{"formula": "LaY₂", "sg": "P3̄m1", "xc": "DFT (r2SCAN)", "d(log moment)/d(log volume)": 1.81, "K [GPa]": 32.7}
{"formula": "FeIrO₆Zn₂", "sg": "P2₁/c", "xc": "r²SCAN+U", "d(log moment)/d(log volume)": 0.33, "K [GPa]": 202}
{"formula": "TiV3In2C2", "sg": "P3m1", "xc": "DFT (r2SCAN)", "d(log moment)/d(log volume)": 14.1, "K [GPa]": 139}
{"formula": "CrSb3S8", "sg": "R-3m", "xc": "r²SCAN+rVV10", "d(log moment)/d(log volume)": 0.27, "K [GPa]": 29.0}